Calculated properties

[TASK] interstitial H near the SiO2/Si0.75Ge0.25(110) interface, with Si0.75Ge0.25 strained to match Si, 0.1 Å into the Si0.75Ge0.25 from interface 2, bonded to 2 Si at charge +1, bonded to 1 Si at charge -1 (remark: one site in one model; a metastable level in HSE06; the same calculation in HSE06 missed its lab check): (0/-1) charge transition level above the VBM of Si0.75Ge0.25 = 0.08 eV